{"formula": "bilayer of WSSe (Se-W-S from the bottom) on MoSe2 midway between AbA BaB and AbA CbC stacking", "case": "anion positions in capital letters, lowest plane first, strained to remove the lattice mismatch", "xc": "optB86b-vdW", "remark": "not checked against measurements; sensitive to the choice of valence shells", "total energy relative to the AbA BaB configuration [meV per unit cell]": 25.59, "distance from the top atomic plane of the lower layer to the bottom atomic plane of the upper layer [Å]": 3.357}